DFT results

## Me-amd* + H$_{2}$O* → HMe-amd* + OH* on the Co(0001) surface, HMe-amd: N,N'-dimethylacetamidine, Me-amd: N,N'-dimethylacetamidinate
rev-vdW-DF2 results
length of the breaking O-H bond in the transition state: 1.26 angstrom
d$_{TS}$(N-H), forming bond: 1.24 angstrom
transition-state imaginary-mode wavenumber with immobile slab atoms, sign dropped: 806 cm^-1
q$_{ads}$(TS), net Bader charge: -0.71 e
zero-point energy correction to the forward activation energy: -0.10 eV

## tetragonal strontium titanate (space group No. 140), osmium replacing titanium, charge -1, spin 1/2, about C4h symmetry, nucleus: O with 1 Ti at 1.85 Å, 1 Os at 2.02 Å and 4 Sr at 2.77 to 2.80 Å, 2.02 Å from the atom with the most spin, mean of 2 alike
HSE results
remark: some of the distortion may be the host's own
oxygen-17 hyperfine interaction tensor eigenvalue closest to zero: 1.14 MHz
¹⁷O A-tensor eigenvalue of intermediate magnitude: -1.58 MHz
largest-magnitude principal value of the ¹⁷O hyperfine tensor: -1.58 MHz
core correction A$_{1c}$ to the ¹⁷O Fermi-contact hyperfine coupling: 1.14 MHz

## amorphous phase of In-Ga-Zn-O with 5:1:3 cation stoichiometry, Zn atom (bonded to 4 O; 2.59 Å from the defect) at interstitial H (charge +1; as a hydroxyl; nearest metals Zn at 2.4 Å, Ga at 2.4 Å, In at 2.4 Å, In at 2.5 Å and Zn at 2.6 Å)
LAK on r2SCAN geometries results
remark: such values missed their lab check; a learned potential made the glass
C_Q (e²qQ/h) of ⁶⁷Zn: -18.9 MHz

## bixbyite indium oxide (space group No. 206), interstitial nitrogen, net spin 2 μB at charge +1 and 1 μB at charge 0
DD-r2SCAN + one-dimensional multiphonon theory with HSE06 coupling results
remark: other routes probably dominate; such values missed their lab check badly, and real capture can be far faster
direct NMP electron capture cross section, 300 K, charge state +1: 1.7e-17 cm²

## corundum (alumina), lead replacing aluminum, charge 0, spin 1/2, about C3 symmetry, nucleus: Pb with 6 O at 2.10 to 2.33 Å, part of the defect and with the most spin
r2SCAN on HSE06 geometries results
remark: the isotropic part lacks core polarization
isotropic ²⁰⁷Pb hyperfine coupling a: 41990 MHz
anisotropic ²⁰⁷Pb hyperfine constant b (A∥ = a + 2b): 38.8 MHz

## amorphous In-Ga-O with In:Ga = 1:1, O atom (bonded to 1 In and 2 Ga; 2.12 Å from the defect) at an O vacancy holding one H (charge +1; as H on metal; the missing O was bonded to 3 Ga; nearest metals Ga at 1.7 Å, Ga at 2.0 Å, Ga at 2.3 Å, Ga at 3.3 Å and In at 3.5 Å)
HSE06 on r2SCAN geometries results
remark: such values missed their lab check; a learned potential made the glass
¹⁷O quadrupolar coupling constant C_Q: 5.97 MHz

## rocksalt-structured AlN with 12.5% of its cation sites taken by In and 12.5% by Y, stress-free, one quasi-random Al36In6Y6N48 cell
r2SCAN+rVV10 results
effective coordination number of Al: 5.5
mean bond distance of Al to its bonded neighbours: 2.058 angstrom
effective coordination number of Y: 5.9
mean bond distance of Y to its bonded neighbours: 2.279 angstrom
effective coordination number of In: 5.7
mean bond distance of In to its bonded neighbours: 2.222 angstrom

## diamond (carbon), substitutional palladium dopant, charge +1, spin 1/2, about C3v symmetry, nucleus: C with 4 C at 1.54 to 1.57 Å, 2.55 Å from the atom with the most spin, mean of 6 alike
PBEsol on HSE06 geometries results
isotropic HFCC for ¹³C: 4.90 MHz
axial component b of the carbon-13 hyperfine tensor (A∥ = a + 2b): 1.22 MHz
Voronoi spin population of the atom: 0.009 electrons

## otherwise H-covered 3C-SiC(001)-2×1, reaction SiCl4(g) → SiCl3* + Cl* (dissociative adsorption) at the two atoms of one dimer (bare Si and bare Si), 1.52 nm² cell
transition-state theory on HSE06-D3(BJ)//r2SCAN+rVV10 results
remark: r2SCAN+rVV10 missed its lab check on barriers
log10 of the reaction rate per free site in s⁻¹ from the gas at 1 Torr and 1100 °C: 3.2
log10 of the reaction rate per free site in s⁻¹ from the gas at 1 Torr and 1350 °C: 3.1
log10 of the reaction rate per free site in s⁻¹ from the gas at 1 Torr and 1600 °C: 3.0
log10 of the rate constant in s⁻¹ from the adsorbed state at 1100 °C: 11.5
log10 of the rate constant in s⁻¹ from the adsorbed state at 1350 °C: 11.6
log10 of the rate constant in s⁻¹ from the adsorbed state at 1600 °C: 11.6

## titanium silicon carbide (space group No. 194), neutral carbon monovacancy, removed C referred to the pure element
r2SCAN+rVV10 on rescaled r2SCAN geometries results
remark: not checked against measurements
energy of formation: 2.74 eV

## amorphous phase of In-Ga-Zn-O with 3:1:1 cation stoichiometry, Ga atom (bonded to 5 O at 1.87 to 2.05 Å), defect-free, quenched sample 7
LAK on r2SCAN geometries results
remark: such values missed their lab check; a learned potential made the glass
⁷¹Ga quadrupolar coupling constant C_Q: 15.0 MHz

## O interstitial near the amorphous La$_{2}$O$_{3}$/amorphous SiO$_{2}$ interface, 5.3 Å into the amorphous La2O3 from interface 1, bonded to 3 La + 1 O at charge +2, bonded to 4 La at charge -2
HSE results
remark: one site in one model
spin-only total magnetic moment of the supercell, charge state +1: 1 μ_B
minimum bond length at the O atom (O–O bond), charge state +1: 1.459 angstrom
IAO partial charge on O (charge state +1): -0.40 e
peak single-atom spin from Hirshfeld population analysis, on O, in the +1 charge state: 0.47 μ_B

## H$_{3}$PO$_{4}$-assisted hydrolysis of the Si–N bond in the silicon nitride cluster model Si(NH$_{2}$)$_{3}$-NH$_{2}$ in aqueous solution, 3 further explicit waters, etchant at 1 mol/L, associative path
ωB97M-V/C-PCM//B3LYP-D4 results
remark: this method missed its lab check; ωB97M-V's Si-N barriers are far below those from measured etch rates
Δ‡G at 25 °C (greatest increase from the reactants or any preceding local minimum): 42.8 kJ/mol
log10(k$_{Eyring}$/s⁻¹) per bond at 25 °C with 1 mol/L etchant: 5.3

## gas-phase ligand exchange between GaH(C$_{2}$H$_{5}$)$_{2}$ and AlH$_{3}$ to form GaH$_{2}$(C$_{2}$H$_{5}$) and AlH$_{2}$(C$_{2}$H$_{5}$)
ωB97X-D3(BJ) results
length of the reacting Ga–C bond in the first reactant: 1.97 angstrom
Mayer bond order (MBO) of the reactive Ga–C bond in the first reactant: 1.01
first reactant's Hirshfeld charge on gallium: 0.46 e
r(Al-H) for the reacting bond of reactant 2: 1.59 angstrom
Mayer bond index for the Al-H bond that reacts in the second reactant: 0.95
Hirshfeld atomic charge q(Al) in the second reactant: 0.49 e

## gallium nitride, lithium replacing gallium neighboring magnesium replacing gallium, net spin 1 μB at charge 0 and 2 μB at charge -1, in a metastable form at charge 0
HSE results
remark: may be a broken-symmetry spin state; from an extrapolated curve; such values missed their lab check
relaxation energy in charge state 0, from the equilibrium geometry of charge state -1: 0.54 eV
S (q = 0, from the q = -1 geometry): 14

## gas-phase ligand exchange between Ta(CH$_{3}$)$_{3}$Cl$_{2}$ and Ga(CH$_{3}$)$_{3}$ to form Ta(CH$_{3}$)$_{4}$Cl and Ga(CH$_{3}$)$_{2}$Cl
transition-state theory with Eckart tunneling on ωB97M-V//ωB97X-D3(BJ) results
remark: not checked against measurements; a lower saddle may exist
common logarithm of the limiting high-pressure reaction probability per collision at 100 °C: -7.6
common logarithm of the limiting high-pressure reaction probability per collision at 200 °C: -7.2
common logarithm of the limiting high-pressure reaction probability per collision at 300 °C: -6.9
common logarithm of the limiting high-pressure reaction probability per collision at 400 °C: -6.7

## CH$_{2}$CHC adsorbed on the Rh (100) facet
rev-vdW-DF2 results
closest C(ads)–Rh(surf) contact: 2.02 angstrom
internal C-C bond length of the adsorbate: 1.43 angstrom
length of the longest C-H bond within the adsorbed species: 1.10 angstrom

## post-reaction complex of the gas-phase protolysis Pt(CH$_{2}$CHCH$_{2}$)$_{2}$ + CH$_{3}$SH → Pt(CH$_{2}$CHCH$_{2}$)(CH$_{3}$S) + CH$_{3}$CHCH$_{2}$, singlet
PBE0-D3(BJ)//ωB97X-D3(BJ) results
remark: not checked against measurements
enthalpy at 298 K with respect to the infinitely separated reactants: -100.2 kJ/mol

## second transition state for cleavage of the Si–Ge bond in the SiGe cluster model SiH$_{2}$(GeH$_{3}$)-GeH$_{3}$ by HF$_{2}$⁻ in water, no further explicit waters, etchant at 1 mol/L, associative path; at this point: Si-Ge breaks
B3LYP-D4/C-PCM results
Si–Ge distance to the leaving group: 2.835 angstrom
absolute value of the imaginary frequency: 247 cm^-1

## nickel monosilicide (space group No. 62), C-H complex (off-center substitutional C at the Ni site, interstitial H), MnP type structure, 96-site supercell, 1.08 Å apart, sharing 3 host neighbours, C beside 3 Si and 1 Ni, H beside 6 Si
r²SCAN results
change in relaxation volume upon pair formation: 0.3 Å3
largest displacement among the host lattice atoms: 0.13 angstrom
C Bader charge: -2.00 e
shortest carbon-silicon distance: 1.88 angstrom
offset Δr(C) from the lattice site: 0.97 angstrom
H Bader charge: 0.05 e

## polar o-HfO$_{2}$ with 12.5% of the cations replaced by Ti, (111) film at -2% biaxial strain, one quasi-random Hf28Ti4O64 cell
r2SCAN+rVV10 results
mean polar shift of the anions from ideal fluorite positions: 0.302 angstrom

## alpha-quartz silica, carbon replacing oxygen neighboring interstitial lithium, net spin 2 μB at charge +1 and 1 μB at charge 0, in a metastable form at charge +1
r²SCAN results
remark: the pair isn't bound at some charges; such values missed their lab check
1D effective phonon energy ħΩ, charge +1, +1/0 CCD: 42 meV
relaxation energy in charge state 0, from the equilibrium geometry of charge state +1: 1.35 eV
S (q = 0, from the q = +1 geometry): 23
1D effective phonon energy ħΩ, charge 0, +1/0 CCD: 51 meV
spectral width of the emission at T = 0 K (e⁻ capture, initial q = +1): 0.70 eV

## indium phosphide, oxygen replacing phosphorus neighboring silicon replacing indium, in its lowest form at each charge
r²SCAN results
(2+/0) CTL above the VBM: 0.45 eV
pressure dependence of the (+2/0) level above E$_{V}$, d(E$_{T}$ − E$_{V}$)/dP: -67 meV/GPa
shift per unit pressure of the (+2/0) trap depth measured from the conduction band edge, E$_{C}$ − E$_{T}$: 153 meV/GPa

## sodium-doped HfO$_{2}$ in the polar Pca2_1 phase, Na on 6.25% of cation sites with compensating V_O on 4.69% of O sites, stress-free, one quasi-random Hf30Na2O61 cell, lowest unconstrained path found for polarization reversal in 32 formula units
r2SCAN+rVV10 results
saddle-point volume per cation site: 33.38 Å3
calculated electronic band gap (at the transition state): 4.56 eV

## monoclinic ZrO$_{2}$($\bar{1}$11) hydroxylated to 4.5 bridged OH groups/nm², C atom (bonded to N and 3 C; one of 2 alike) of intact adsorbed SiH2(NHtBu)2, coverage 0.75 per nm²
HSE06 ΔSCF on r2SCAN+rVV10 geometries results
remark: its lab check passed, but had no case like this; a bond of the surface opens
C 1s BE (vs. E$_{vac}$ of the adsorbate-free surface, one-point calibration to experiment): 290.69 eV

## the reactant complex of the gas-phase protolysis Ti(CH3)Cl3 + (CH3)3CNH2 → Ti((CH3)3CNH)(CH3)Cl2 + HCl, singlet
ωB97M-V//ωB97X-D3(BJ) results
remark: not checked against measurements
enthalpy at 298 K with respect to the infinitely separated reactants: -68.6 kJ/mol

## near-interface Si dangling bond with two O and one Si back-bonds at SiO$_{2}$ on Si(111), 1.4 Å into the amorphous SiO2 from interface 1, total charge +1, reaction: Si-H + H in a bond of the channel → bare Si + H2
r²SCAN results
remark: one path at one site in one model; the same calculation in HSE06 missed its lab check
backward barrier: 0.99 eV

## amorphous Ga-Zn-O with Ga:Zn = 5:1, O atom (bonded to 3 Ga; 2.60 Å from the defect) at interstitial H (charge -1; as a hydroxyl; nearest metals Ga at 2.4 Å, Ga at 2.5 Å, Ga at 2.8 Å, Ga at 3.0 Å and Ga at 3.2 Å)
r²SCAN results
remark: such values missed their lab check; a learned potential made the glass; metals trap two of the electrons; includes a lasting rearrangement of the glass
¹⁷O quadrupolar coupling constant C_Q: 4.76 MHz
η (EFG): 0.24

## aluminum nitride, osmium replacing aluminum, net spin 0 μB at charge +1 and 1 μB at charge 0
r²SCAN results
mass-weighted structural difference ΔQ = (Σ m$_{i}$ ΔR_i²)^½ between charge states +1 and 0: 1.50 amu^½ Å
peak atomic displacement for the +1/0 charge-state pair: 0.14 angstrom

## surface reaction SiH$_{2}$I$_{2}$* → SiH$_{2}$I* + I* on silicon-terminated tetragonal MoSi$_{2}$(112) precovered with 2.4 (CH$_{3}$)$_{3}$CN/nm², 1.65 nm² cell
RPBE//rev-vdW-DF2 results
remark: the reactant is unbound in this method, so this means little
activation energy (E$_{a}$) relative to the adsorbed reactant state: 1.50 eV

## amorphous In-Zn-O with In:Zn = 5:1, H atom (of a hydroxyl; nearest O at 1.018 and 1.55 Å; its O has In at 2.10 Å (which has 5 O), In at 2.23 Å (5 O), In at 2.36 Å (6 O)) at an O vacancy holding two H (charge +2; as one H on metal and a hydroxyl; the missing O was bonded to 2 In and 1 Zn; nearest metals Zn at 1.9 Å, In at 2.3 Å, In at 2.5 Å, Zn at 2.7 Å and In at 3.4 Å)
HSE06 on r2SCAN geometries results
remark: such values missed their lab check, which had only other elements; a learned potential made the glass
quadrupolar coupling C_Q(²H): 0.153 MHz
η (EFG): 0.08

## reaction Ru(cymene)(tmm)* → Ru(cyclo[C(C(CH3)2)CHCHC(CH3)CHCH])(tmm)* + H* on Ru(0001) precovered with 3.8 NH per nm², 1.59 nm² cell, cymene: p-cymene, tmm: trimethylenemethane
RPBE//rev-vdW-DF2 results
remark: the reactant is unbound in this method, so this means little
activation energy (E$_{a}$) relative to the adsorbed reactant state: 0.51 eV